| compound | symmetry | case | method | remark | result |
|---|---|---|---|---|---|
| NdS$_3$ | Cmcm | pressure: 0.5 GPa | rev-vdW-DF2 | - | density of states within about 0.2 eV of the Fermi energy 0.677 states/eV per atom; spin polarisation in the vicinity of the Fermi level 73.97 %; largest single-site spin moment (m$_{max}$) 2.804 Bohr magnetons |
| AsOF | P2$_1$ | - | HSE12 | - | calculated band-gap energy 5.43 eV |
| Pb$_3$Co$_2$ | P$\bar{3}$m1 | - | GAM | doubtful: it relaxed to a cell whose proportions differ from the given one's by over 8% | density of states within about 0.2 eV of the Fermi energy 1.443 states/eV per atom; spin polarisation in the vicinity of the Fermi level -62.95 %; largest single-site spin moment (m$_{max}$) 1.478 Bohr magnetons |
| AgNi2IO6 | R3 | - | PET-OMat-S (machine-learned potential) | not the ground state | mean atomic volume 12.0 A^3/atom |